GaInNiO6Sc (space group R3, rhombohedral) by DFT (r2SCAN) (remark: doubtful) => largest spin moment on one atom 0.993 μB